BiCu [Pmma], r2SCAN structure, axes b < a < c by r2SCAN + spin-orbit coupling (remark: without dispersion, so weakly bound layers or chains may lie too far apart) => ballistic conductance per unit area across the (111) plane 0.336 ×10¹⁵ S/m²
Ge3La2Li2 [Cmcm], r2SCAN structure, axes a < c < b by LAK => ballistic conductance per unit area across the (001) plane 0.111 ×10¹⁵ S/m², ballistic conductance per unit area across the (100) plane 0.108 ×10¹⁵ S/m², ballistic conductance per unit area across the (010) plane 0.0556 ×10¹⁵ S/m², ballistic conductance per unit area across the (110) plane 0.107 ×10¹⁵ S/m², ballistic conductance per unit area across the (101) plane 0.111 ×10¹⁵ S/m², ballistic conductance per unit area across the (011) plane 0.107 ×10¹⁵ S/m²
NiSbZr [Pnma], r2SCAN structure, axes b < a < c by DFT-PBEsol => ballistic conductance per unit area across the (001) plane 0.281 ×10¹⁵ S/m², ballistic conductance per unit area across the (100) plane 0.426 ×10¹⁵ S/m², ballistic conductance per unit area across the (010) plane 0.329 ×10¹⁵ S/m², ballistic conductance per unit area across the (110) plane 0.344 ×10¹⁵ S/m², ballistic conductance per unit area across the (101) plane 0.382 ×10¹⁵ S/m², ballistic conductance per unit area across the (011) plane 0.322 ×10¹⁵ S/m²
PRhZr [Pnma], r2SCAN structure, axes b < a < c by DFT-r2SCAN (remark: its Fermi surface is small, so slight doping could change this greatly) => ballistic conductance per unit area across the (001) plane 0.0483 ×10¹⁵ S/m², ballistic conductance per unit area across the (100) plane 0.0447 ×10¹⁵ S/m², ballistic conductance per unit area across the (010) plane 0.0462 ×10¹⁵ S/m², ballistic conductance per unit area across the (110) plane 0.0457 ×10¹⁵ S/m², ballistic conductance per unit area across the (101) plane 0.0460 ×10¹⁵ S/m², ballistic conductance per unit area across the (011) plane 0.0467 ×10¹⁵ S/m²
LaZn2 [Imma], r2SCAN structure, axes a < c < b by DFT-r2SCAN => ballistic conductance per unit area across the (001) plane 0.492 ×10¹⁵ S/m², ballistic conductance per unit area across the (100) plane 0.523 ×10¹⁵ S/m², ballistic conductance per unit area across the (010) plane 0.545 ×10¹⁵ S/m², ballistic conductance per unit area across the (110) plane 0.559 ×10¹⁵ S/m², ballistic conductance per unit area across the (101) plane 0.519 ×10¹⁵ S/m², ballistic conductance per unit area across the (011) plane 0.532 ×10¹⁵ S/m²
B4Ir3Zr [P63/m], r2SCAN structure by DFT-HSE06 => ballistic conductance per unit area across the (0001) plane 0.529 ×10¹⁵ S/m², ballistic conductance per unit area across the (10-10) plane 0.288 ×10¹⁵ S/m², ballistic conductance per unit area across the (11-20) plane 0.289 ×10¹⁵ S/m², ballistic conductance per unit area across the (10-11) plane 0.489 ×10¹⁵ S/m²
Lu2Ni12As7 [P-6], r2SCAN structure by DFT-PBEsol => ballistic conductance per unit area across the (0001) plane 0.406 ×10¹⁵ S/m², ballistic conductance per unit area across the (10-10) plane 0.176 ×10¹⁵ S/m², ballistic conductance per unit area across the (11-20) plane 0.177 ×10¹⁵ S/m², ballistic conductance per unit area across the (10-11) plane 0.379 ×10¹⁵ S/m²
YRh2Si2 [I4/mmm] by DFT-HSE06 (remark: not checked against measurements) => ballistic conductance per unit area across the (001) plane 0.563 ×10¹⁵ S/m², ballistic conductance per unit area across the (100) plane 0.402 ×10¹⁵ S/m², ballistic conductance per unit area across the (110) plane 0.386 ×10¹⁵ S/m², ballistic conductance per unit area across the (101) plane 0.426 ×10¹⁵ S/m², ballistic conductance per unit area across the (111) plane 0.410 ×10¹⁵ S/m², ballistic conductance per area, mean over all planes 0.457 ×10¹⁵ S/m²
Ba (elemental barium) [Cmcm], r2SCAN structure, axes a < c < b by LAK (remark: the structure isn't fully relaxed; the lattice has imaginary phonons at 295 K in one or more functionals) => ballistic conductance per unit area across the (001) plane 0.228 ×10¹⁵ S/m², ballistic conductance per unit area across the (100) plane 0.207 ×10¹⁵ S/m², ballistic conductance per unit area across the (010) plane 0.209 ×10¹⁵ S/m², ballistic conductance per unit area across the (110) plane 0.210 ×10¹⁵ S/m², ballistic conductance per unit area across the (101) plane 0.226 ×10¹⁵ S/m², ballistic conductance per unit area across the (011) plane 0.233 ×10¹⁵ S/m²
H2Li2Pt [Immm], r2SCAN structure, axes a < b < c by DFT-PBEsol => ballistic conductance per unit area across the (111) plane 0.363 ×10¹⁵ S/m²
CdRuY4 [F-43m], r2SCAN structure by DFT-r2SCAN => ballistic conductance per unit area across the (001) plane 0.117 ×10¹⁵ S/m², ballistic conductance per unit area across the (110) plane 0.118 ×10¹⁵ S/m², ballistic conductance per unit area across the (111) plane 0.117 ×10¹⁵ S/m²
Ca2Ge3Li [Pnnm], r2SCAN structure, axes c < a < b by r2SCAN + spin-orbit coupling => ballistic conductance per unit area across the (001) plane 0.303 ×10¹⁵ S/m², ballistic conductance per unit area across the (100) plane 0.120 ×10¹⁵ S/m², ballistic conductance per unit area across the (010) plane 0.0403 ×10¹⁵ S/m², ballistic conductance per unit area across the (110) plane 0.0915 ×10¹⁵ S/m², ballistic conductance per unit area across the (101) plane 0.284 ×10¹⁵ S/m², ballistic conductance per unit area across the (011) plane 0.283 ×10¹⁵ S/m²
LuPb3 [Pm-3m], r2SCAN structure by DFT-HSE06 => ballistic conductance per unit area across the (001) plane 0.772 ×10¹⁵ S/m², ballistic conductance per unit area across the (110) plane 0.754 ×10¹⁵ S/m², ballistic conductance per unit area across the (111) plane 0.752 ×10¹⁵ S/m²
PtSnY [Pnma], r2SCAN structure, axes b < a < c by r2SCAN + spin-orbit coupling => ballistic conductance per unit area across the (001) plane 0.291 ×10¹⁵ S/m², ballistic conductance per unit area across the (100) plane 0.302 ×10¹⁵ S/m², ballistic conductance per unit area across the (010) plane 0.505 ×10¹⁵ S/m², ballistic conductance per unit area across the (110) plane 0.451 ×10¹⁵ S/m², ballistic conductance per unit area across the (101) plane 0.298 ×10¹⁵ S/m², ballistic conductance per unit area across the (011) plane 0.466 ×10¹⁵ S/m²
La2Li2Si3 [Cmcm], r2SCAN structure, axes a < c < b by DFT-HSE06 => ballistic conductance per unit area across the (001) plane 0.101 ×10¹⁵ S/m², ballistic conductance per unit area across the (100) plane 0.101 ×10¹⁵ S/m², ballistic conductance per unit area across the (010) plane 0.0569 ×10¹⁵ S/m², ballistic conductance per unit area across the (110) plane 0.100 ×10¹⁵ S/m², ballistic conductance per unit area across the (101) plane 0.102 ×10¹⁵ S/m², ballistic conductance per unit area across the (011) plane 0.0971 ×10¹⁵ S/m²
LiBi [P4/mmm] by DFT-HSE06 (remark: not checked against measurements) => ballistic conductance per unit area across the (001) plane 0.423 ×10¹⁵ S/m², ballistic conductance per unit area across the (100) plane 0.756 ×10¹⁵ S/m², ballistic conductance per unit area across the (110) plane 0.853 ×10¹⁵ S/m², ballistic conductance per unit area across the (101) plane 0.698 ×10¹⁵ S/m², ballistic conductance per unit area across the (111) plane 0.820 ×10¹⁵ S/m², ballistic conductance per area, mean over all planes 0.733 ×10¹⁵ S/m²
CrB-type PtZr, r2SCAN structure, axes a < c < b by LAK (remark: the lattice has imaginary phonons at 295 K in one or more functionals) => ballistic conductance per unit area across the (001) plane 0.344 ×10¹⁵ S/m², ballistic conductance per unit area across the (100) plane 0.495 ×10¹⁵ S/m², ballistic conductance per unit area across the (010) plane 0.359 ×10¹⁵ S/m², ballistic conductance per unit area across the (110) plane 0.487 ×10¹⁵ S/m², ballistic conductance per unit area across the (101) plane 0.472 ×10¹⁵ S/m², ballistic conductance per unit area across the (011) plane 0.341 ×10¹⁵ S/m²
Ca2Pd3Ge [R-3m] by DFT-PBEsol (remark: not checked against measurements) => ballistic conductance per unit area across the (0001) plane 0.511 ×10¹⁵ S/m², ballistic conductance per unit area across the (10-10) plane 0.321 ×10¹⁵ S/m², ballistic conductance per unit area across the (11-20) plane 0.324 ×10¹⁵ S/m², ballistic conductance per unit area across the (10-11) plane 0.345 ×10¹⁵ S/m², ballistic conductance per area, mean over all planes 0.397 ×10¹⁵ S/m²
Ca2Hg [Pnma], r2SCAN structure, axes b < a < c by LAK => ballistic conductance per unit area across the (111) plane 0.389 ×10¹⁵ S/m²
Rh3Sn5Y2 [Cmc21], r2SCAN structure, axes a < c < b by LAK => ballistic conductance per unit area across the (001) plane 0.219 ×10¹⁵ S/m², ballistic conductance per unit area across the (100) plane 0.524 ×10¹⁵ S/m², ballistic conductance per unit area across the (010) plane 0.126 ×10¹⁵ S/m², ballistic conductance per unit area across the (110) plane 0.517 ×10¹⁵ S/m², ballistic conductance per unit area across the (101) plane 0.473 ×10¹⁵ S/m², ballistic conductance per unit area across the (011) plane 0.216 ×10¹⁵ S/m²
L21 Ni2SnTi, r2SCAN structure by DFT-HSE06 (remark: the lattice has imaginary phonons at 295 K in one or more functionals) => ballistic conductance per unit area across the (001) plane 0.501 ×10¹⁵ S/m², ballistic conductance per unit area across the (110) plane 0.520 ×10¹⁵ S/m², ballistic conductance per unit area across the (111) plane 0.538 ×10¹⁵ S/m²
YAgSb2 [P4/nmm], r2SCAN structure by DFT-PBEsol => ballistic conductance per unit area across the (001) plane 0.150 ×10¹⁵ S/m², ballistic conductance per unit area across the (100) plane 0.414 ×10¹⁵ S/m², ballistic conductance per unit area across the (110) plane 0.371 ×10¹⁵ S/m², ballistic conductance per unit area across the (101) plane 0.393 ×10¹⁵ S/m², ballistic conductance per unit area across the (111) plane 0.360 ×10¹⁵ S/m²
CsO6Te2 [Fd-3m], r2SCAN structure by DFT-HSE06 (remark: its Fermi surface is small, so slight doping could change this greatly) => ballistic conductance per unit area across the (001) plane 0.0417 ×10¹⁵ S/m², ballistic conductance per unit area across the (110) plane 0.0460 ×10¹⁵ S/m², ballistic conductance per unit area across the (111) plane 0.0479 ×10¹⁵ S/m²
OsTaTe4 [Pmn21], r2SCAN structure, axes a < b < c by DFT-PBEsol (remark: without dispersion, so weakly bound layers or chains may lie too far apart) => ballistic conductance per unit area across the (111) plane 0.176 ×10¹⁵ S/m²